Sc₄ZnIn₃ [#123] was studied in DFT-r2SCAN, where its imaginary part of the interband dielectric function at 3 eV equals 14 and its imaginary part of the interband dielectric function at 5 eV equals 10.

La₃CoGa₁₀ [#47] was studied in DFT-r2SCAN, where its imaginary part of the interband dielectric function at 3 eV equals 17 and its imaginary part of the interband dielectric function at 5 eV equals 9.3.

Within DFT-r2SCAN, strontium-intercalated graphite (SrC₆) is found to have an imaginary part of the interband dielectric function at 3 eV of 1.7 and an imaginary part of the interband dielectric function at 5 eV of 2.0.

Within DFT-r2SCAN, MnPd6Al [P4/mmm] is found to have an imaginary part of the interband dielectric function at 0.5 eV of 63, an imaginary part of the interband dielectric function at 0.75 eV of 42, an imaginary part of the interband dielectric function at 1 eV of 30, an imaginary part of the interband dielectric function at 1.25 eV of 24, an imaginary part of the interband dielectric function at 1.5 eV of 24 and an imaginary part of the interband dielectric function at 2 eV of 23.

Within DFT-r2SCAN, ScWFe₄ [#216] is found to have an imaginary part of the interband dielectric function at 3 eV of 19 and an imaginary part of the interband dielectric function at 5 eV of 8.8.

Within DFT-r2SCAN, Y₂Ni₂Ir₅ [#166] is found to have an imaginary part of the interband dielectric function at 0.5 eV of 97, an imaginary part of the interband dielectric function at 0.75 eV of 69, an imaginary part of the interband dielectric function at 1 eV of 64, an imaginary part of the interband dielectric function at 1.25 eV of 49, an imaginary part of the interband dielectric function at 1.5 eV of 43 and an imaginary part of the interband dielectric function at 2 eV of 29.

Cu₂SnSe₂S [#36] was studied in DFT-r2SCAN, where its imaginary part of the interband dielectric function at 0.5 eV equals 5.2, its imaginary part of the interband dielectric function at 0.75 eV equals 6.1, its imaginary part of the interband dielectric function at 1 eV equals 8.7, its imaginary part of the interband dielectric function at 1.25 eV equals 5.0, its imaginary part of the interband dielectric function at 1.5 eV equals 7.2 and its imaginary part of the interband dielectric function at 2 eV equals 8.9.

Within DFT-r2SCAN, Fe₃B₄ [#71] is found to have an imaginary part of the interband dielectric function at 0.5 eV of 34, an imaginary part of the interband dielectric function at 0.75 eV of 28, an imaginary part of the interband dielectric function at 1 eV of 28, an imaginary part of the interband dielectric function at 1.25 eV of 29, an imaginary part of the interband dielectric function at 1.5 eV of 25 and an imaginary part of the interband dielectric function at 2 eV of 18.

Y4RuZn3 [P4/mmm] was studied in DFT-r2SCAN, where its imaginary part of the interband dielectric function at 3 eV equals 13 and its imaginary part of the interband dielectric function at 5 eV equals 7.7.

Au8Ga2Si [C2/m] was studied in DFT-r2SCAN, where its imaginary part of the interband dielectric function at 3 eV equals 7.9 and its imaginary part of the interband dielectric function at 5 eV equals 5.5.

Within DFT-r2SCAN, Ca7Ag3N2 [Cmmm] is found to have an imaginary part of the interband dielectric function at 0.5 eV of 48, an imaginary part of the interband dielectric function at 0.75 eV of 22, an imaginary part of the interband dielectric function at 1 eV of 6.1, an imaginary part of the interband dielectric function at 1.25 eV of 3.4, an imaginary part of the interband dielectric function at 1.5 eV of 3.1 and an imaginary part of the interband dielectric function at 2 eV of 5.5.

Within DFT-r2SCAN, Y₄ZrIr₅ [#123] is found to have an imaginary part of the interband dielectric function at 3 eV of 9.4 and an imaginary part of the interband dielectric function at 5 eV of 12.

Ti₅SiSb₂ [#140] was studied in DFT-r2SCAN, where its imaginary part of the interband dielectric function at 0.5 eV equals 61, its imaginary part of the interband dielectric function at 0.75 eV equals 48, its imaginary part of the interband dielectric function at 1 eV equals 34, its imaginary part of the interband dielectric function at 1.25 eV equals 26, its imaginary part of the interband dielectric function at 1.5 eV equals 22 and its imaginary part of the interband dielectric function at 2 eV equals 14.

Pt₂TiGa [#59] was studied in DFT-r2SCAN, where its imaginary part of the interband dielectric function at 3 eV equals 20 and its imaginary part of the interband dielectric function at 5 eV equals 10.

Ti₆FeS₂ [#189] was studied in DFT-r2SCAN, where its imaginary part of the interband dielectric function at 3 eV equals 17 and its imaginary part of the interband dielectric function at 5 eV equals 7.3.

La2CuGa [P4/mmm] was studied in DFT-r2SCAN, where its imaginary part of the interband dielectric function at 3 eV equals 9.2 and its imaginary part of the interband dielectric function at 5 eV equals 8.3.

LaPt₂Zn₃ [#12] was studied in DFT-r2SCAN, where its imaginary part of the interband dielectric function at 0.5 eV equals 78, its imaginary part of the interband dielectric function at 0.75 eV equals 53, its imaginary part of the interband dielectric function at 1 eV equals 41, its imaginary part of the interband dielectric function at 1.25 eV equals 35, its imaginary part of the interband dielectric function at 1.5 eV equals 28 and its imaginary part of the interband dielectric function at 2 eV equals 16.

Ta₅Sn₂Si [#140] was studied in DFT-r2SCAN, where its imaginary part of the interband dielectric function at 0.5 eV equals 66, its imaginary part of the interband dielectric function at 0.75 eV equals 49, its imaginary part of the interband dielectric function at 1 eV equals 41, its imaginary part of the interband dielectric function at 1.25 eV equals 30, its imaginary part of the interband dielectric function at 1.5 eV equals 25 and its imaginary part of the interband dielectric function at 2 eV equals 23.

Within DFT-r2SCAN, Ca₃Al₁₁ [#71] is found to have an imaginary part of the interband dielectric function at 0.5 eV of 78, an imaginary part of the interband dielectric function at 0.75 eV of 69, an imaginary part of the interband dielectric function at 1 eV of 40, an imaginary part of the interband dielectric function at 1.25 eV of 33, an imaginary part of the interband dielectric function at 1.5 eV of 30 and an imaginary part of the interband dielectric function at 2 eV of 30.

Y₅TiAs₆ [#12] was studied in DFT-r2SCAN, where its imaginary part of the interband dielectric function at 0.5 eV equals 9.1, its imaginary part of the interband dielectric function at 0.75 eV equals 5.9, its imaginary part of the interband dielectric function at 1 eV equals 7.7, its imaginary part of the interband dielectric function at 1.25 eV equals 11, its imaginary part of the interband dielectric function at 1.5 eV equals 10 and its imaginary part of the interband dielectric function at 2 eV equals 12.

La2Pt3 [Cmce] was studied in DFT-r2SCAN, where its imaginary part of the interband dielectric function at 3 eV equals 16 and its imaginary part of the interband dielectric function at 5 eV equals 9.7.

ordered TiTe₀.₅S₁.₅ [#6] was studied in r2SCAN+rVV10, where its imaginary part of the interband dielectric function at 3 eV equals 6.7 and its imaginary part of the interband dielectric function at 5 eV equals 8.3.

Within DFT-r2SCAN, LaMgPt [Pnma] is found to have an imaginary part of the interband dielectric function at 0.5 eV of 75, an imaginary part of the interband dielectric function at 0.75 eV of 49, an imaginary part of the interband dielectric function at 1 eV of 47, an imaginary part of the interband dielectric function at 1.25 eV of 30, an imaginary part of the interband dielectric function at 1.5 eV of 18 and an imaginary part of the interband dielectric function at 2 eV of 15.

Cu₃AsO₄ [#215] was studied in DFT-r2SCAN, where its imaginary part of the interband dielectric function at 3 eV equals 2.1 and its imaginary part of the interband dielectric function at 5 eV equals 2.3.

VNi₉Sn₂ [#123] was studied in DFT-r2SCAN, where its imaginary part of the interband dielectric function at 0.5 eV equals 54, its imaginary part of the interband dielectric function at 0.75 eV equals 70, its imaginary part of the interband dielectric function at 1 eV equals 70, its imaginary part of the interband dielectric function at 1.25 eV equals 67, its imaginary part of the interband dielectric function at 1.5 eV equals 49 and its imaginary part of the interband dielectric function at 2 eV equals 27.

Within DFT-r2SCAN, Rh₆Ir₂Pt [#12] is found to have an imaginary part of the interband dielectric function at 0.5 eV of 176, an imaginary part of the interband dielectric function at 0.75 eV of 82, an imaginary part of the interband dielectric function at 1 eV of 59, an imaginary part of the interband dielectric function at 1.25 eV of 52, an imaginary part of the interband dielectric function at 1.5 eV of 46 and an imaginary part of the interband dielectric function at 2 eV of 32.

Within DFT-r2SCAN, MgAl₅ [#38] is found to have an imaginary part of the interband dielectric function at 0.5 eV of 175, an imaginary part of the interband dielectric function at 0.75 eV of 120, an imaginary part of the interband dielectric function at 1 eV of 115, an imaginary part of the interband dielectric function at 1.25 eV of 60, an imaginary part of the interband dielectric function at 1.5 eV of 36 and an imaginary part of the interband dielectric function at 2 eV of 16.

Within DFT-r2SCAN, CaCu₄Sn₂ [#140] is found to have an imaginary part of the interband dielectric function at 0.5 eV of 24, an imaginary part of the interband dielectric function at 0.75 eV of 25, an imaginary part of the interband dielectric function at 1 eV of 19, an imaginary part of the interband dielectric function at 1.25 eV of 18, an imaginary part of the interband dielectric function at 1.5 eV of 14 and an imaginary part of the interband dielectric function at 2 eV of 21.

Within DFT-r2SCAN, BaGe3 [P63/mmc] is found to have an imaginary part of the interband dielectric function at 0.5 eV of 11, an imaginary part of the interband dielectric function at 0.75 eV of 8.9, an imaginary part of the interband dielectric function at 1 eV of 8.9, an imaginary part of the interband dielectric function at 1.25 eV of 9.3, an imaginary part of the interband dielectric function at 1.5 eV of 6.9 and an imaginary part of the interband dielectric function at 2 eV of 8.0.

Within DFT-r2SCAN, Zr₂Ru₅GeSi₂ [#127] is found to have an imaginary part of the interband dielectric function at 3 eV of 21 and an imaginary part of the interband dielectric function at 5 eV of 12.

Within DFT-r2SCAN, Nb₃CoAl₃Si₂ [#189] is found to have an imaginary part of the interband dielectric function at 3 eV of 16 and an imaginary part of the interband dielectric function at 5 eV of 13.

Within DFT-r2SCAN, HfCuSi₂ [#129] is found to have an imaginary part of the interband dielectric function at 3 eV of 15 and an imaginary part of the interband dielectric function at 5 eV of 13.